First-principles data

formula & system & method & remark & mean Bader charge of the Si bonded to it (before the kick) [e] \\
\hline
Si(100)-(2×1), with one H on each dimer atom, then modified (H replaced by I: 3.4 per nm²) & recoil ejection of I from the surface, kick along the outward normal to the I atom, which has 1 I-Si bond to the surface and is outermost, 1.18 nm² cell at 0 K & DFT (r2SCAN) & Bader's method divides the host's own bonds unreliably & 0.38 \\